First-principles data

Formula  Symmetry  Method  Enthalpy of mixing ΔH_mix from the I41md end members TaAs and NbAs [meV per atom]
TaNbAs2  Pc  HSE06  -2.224
TaNb3As4  C2  B3LYP  -1.610